Calculated properties

HoGdPd8C2 (P6/mmm)
functional: PBE+U
ΔH_f: -0.23 eV/atom

ordered GaSb0.5As0.5 (P3m1), P3m1 ordering, 38% unlike pairs
functional: GGA-PBE
remark: doubtful: it includes the strain energy of another functional's geometry
ΔH_f: -0.20 eV/atom

skutterudite LaOs4As12
functional: AM05
remark: doubtful: it includes the strain energy of another functional's geometry
ΔH_f: -0.38 eV/atom

YSc2InN4 (P4mm)
functional: PET-MAD-S 1.6 (machine-learned potential)
ΔH_f: -1.56 eV/atom

B2NAs (Amm2)
functional: PET-OMat-S+D3(BJ) (machine-learned potential)
ΔH_f: 0.14 eV/atom

KLaHf2O6 (I-42m)
functional: LDA
remark: doubtful: it includes the strain energy of another functional's geometry
ΔH_f: -3.58 eV/atom

ordered ZnSn0.5Ge0.5O3 (R3)
functional: GGA-PBE
ΔH_f: -1.49 eV/atom

Ca4Cu2PbBi (R-3m)
functional: LDA
remark: doubtful: it includes the strain energy of another functional's geometry
ΔH_f: -0.41 eV/atom

Ta3NbC3Si (Immm)
functional: PET-OMAD-S (machine-learned potential)
ΔH_f: -0.26 eV/atom

YAlO3 (Imma)
functional: GGA-PBE
ΔH_f: -3.27 eV/atom
experiment: YAlO3 (perovskite, Pnma): formation enthalpy = -1813.4 kJ/mol (298 K)

ZrVCoSi2 (I-4m2)
functional: SevenNet-0 (machine-learned potential)
ΔH_f: -0.71 eV/atom

cubic InAs (F-43m)
functional: SCAN
ΔH_f: -0.33 eV/atom
experiment: formation enthalpy = -57.7 kJ/mol (zincblende, 300 K)